When the B self-interstitial in Na3BP2 (#14) (defect formation energy minimized over growth conditions) is calculated with r2SCAN with HSE06 band edges (remark: further charges may be stable), the formation energy with Fermi level at valence band top (charge +3) is 1.23 eV, the formation energy with Fermi level at valence band top (charge +2) is 1.27 eV, the formation energy with Fermi level at valence band top (charge +1) is 1.44 eV, the formation energy with Fermi level at valence band top (charge 0) is 2.51 eV, the formation energy with Fermi level at valence band top (charge -1) is 3.85 eV and the formation energy with Fermi level at valence band top (charge -2) is 6.08 eV.
When a Zr dopant on a La site in orthorhombic lanthanum tantalate (defect formation energy minimized over growth conditions) is calculated with r2SCAN with HSE06 band edges (remark: The perfect crystal gains by a distortion that a defect or a carrier set off in another calculation, so it is probably unstable at 0 K, and these numbers are for the undistorted form), the formation energy with Fermi level at valence band top (charge +1) is -3.54 eV.